Calculated properties

Formula  Space group  Theory  abs. cross section per particle volume (small sphere in water, 400–700 nm) [μm²/μm³]  abs. cross section per particle volume (small sphere in water, 700–1350 nm) [μm²/μm³]
BaScSe2  R-3m  r2SCAN+rVV10  6.1  30
orthorhombic Ni(O₂)F  C222₁  r2SCAN+U  14  24